Calculated properties

Formula & Case & Functional & Remark & Result \\
\hline
Si replacing Ga near the interface of an amorphous HfO$_2$ layer on amorphous InGa$_3$Zn$_2$O$_8$ & 0.6 Å into the amorphous InGa3Zn2O8 from interface 2, at a site bonded to 4 O, Fermi level at the VBM of amorphous InGa3Zn2O8, against Si and α-Ga & r²SCAN & one site in one model; not checked against measurements & E$_{form}$(q = +1) -4.00 eV \\
gas-phase dissociation NbCl4(NHtBu)⁻ → NbCl3(NHtBu) + Cl⁻ & - & ωB97M-V//ωB97X-D3(BJ) & not checked against measurements & energy change on dissociation at 0 K 2.22 eV \\